First-principles data

PBEsol on HSE06 geometries gives a nearest-neighbor Au_{Si}–Sn_{Si} pair in diamond cubic silicon in No. 227 (charge +1, spin 1, about C3v symmetry, nucleus: Si with 4 Si at 2.34 to 2.36 Å, 3.91 Å from the atom with the most spin, mean of 6 alike) (remark: the ground state is unsure; the isotropic part lacks core polarization) an isotropic hyperfine constant a(²⁹Si) of -3.61 MHz and a ²⁹Si anisotropic HFCC A_aniso (A∥ = A_iso + 2A_aniso) of -1.82 MHz.